Calculated properties

r2SCAN with HSE06 band edges gives Ga on GaP(110) (remark: this method failed a lab check: a barrier's change between two contacts on one III–V crystal; this method failed a lab check: a barrier's change between two nitrides or other such compounds on Si or Ge) an electron barrier of 1.44 eV and a hole barrier of 0.797 eV.
r2SCAN+rVV10 predicts that CaAg(010) covered by Li(110), fit 3 has a work of separation of 0.920 J/m², a shortest distance across of 2.84 Å and a contact potential of 0.486 eV.
r2SCAN+rVV10 gives Dy₂O₃(110) covered by Si₃Ge(112) [diamond structure (110)] a work of separation of 1.94 J/m², a shortest distance across of 1.68 Å and an interface dipole of 2.69 eV.
r²SCAN gives PbRe2O6 (R-3m) (remark: the magnetic order is undecided) a magnetic moment of 0.0 μB per atom.
r2SCAN+rVV10 predicts that YAlO₃(001) covered by FePd(100) (remark: this method failed a lab check: work of separation) has a work of separation of 1.68 J/m².
r2SCAN+rVV10 with HSE06 band edges predicts that 1L-WSeS/1L-SnSe₂ has an electron barrier from the lower sheet into the upper of 1.05 eV.
r2SCAN+rVV10 with HSE06 band edges predicts that cubic GeTe(111) deposited on CaSO₄(100) has a valence offset (film less substrate) of 4.55 eV and a conduction offset (film less substrate) of -3.38 eV.
r2SCAN+rVV10 predicts that Ba₂NF(101̄4) covered by trigonal Si₃N₄(101̄0) has a work of separation of 2.35 J/m², a shortest distance across of 1.65 Å and an interface dipole of 2.35 eV.
HSE06 + spin-orbit coupling predicts that GaSb/In0.875Al0.125As0.875Sb0.125 on GaSb(001) has an electron barrier from the first layer into the second of -0.736 eV, a hole barrier from the first layer into the second of 0.498 eV, a computed first layer's gap of 0.589 eV and a computed second layer's gap of 0.352 eV.
r2SCAN+rVV10 gives Gd₂O₃(110) covered by SrO(100) a work of separation of 0.759 J/m², a shortest distance across of 2.32 Å and an interface dipole of -0.489 eV.
r2SCAN+rVV10 predicts that I41md TaAs(103) on F-43m ZnSe(110) has a shortest distance across of 2.45 Å and an interface dipole of 0.0790 eV.
r2SCAN+rVV10 gives Immm Nb3B4(001) on Ibam SiS2(110) a shortest distance across of 2.44 Å and an interface dipole of -0.828 eV.
r2SCAN+rVV10 predicts that HfSi₂(001) covered by monoclinic MoO₂(101̄) has a work of separation of 1.88 J/m², a shortest distance across of 1.66 Å and a contact potential of 1.74 eV.
r2SCAN+rVV10 with HSE06 band edges gives Pb₂ZrTiO₆(100) [perovskite (110)] deposited on cubic La₂O₃(110) a valence offset (film less substrate) of 0.254 eV.
r2SCAN+rVV10 gives BAs(110) covered by Ta(110) a shortest distance across of 2.36 Å and an interface dipole of 0.216 eV.
r2SCAN+rVV10 predicts that Ca₂Al₂O₅(010) covered by HfSe₃(001) has a work of separation of 0.409 J/m², a shortest distance across of 2.88 Å and an interface dipole of -0.474 eV.